Calculated properties

Crystal	Space group	Case	Method	dNN(Li–As) at q = 0 [Å]	off-centre displacement of the Li atom at charge 0 [Å]	dNN(Li–As) at q = -1 [Å]	off-centre displacement of the Li atom at charge -1 [Å]	dNN(Li–As) at q = -2 [Å]	off-centre displacement of the Li atom at charge -2 [Å]
cubic ordered In0.75Al0.25As	#215	Li substituting for In, ordered alloy	r2SCAN+rVV10	2.46	0.09	2.47	0.02	2.47	0.01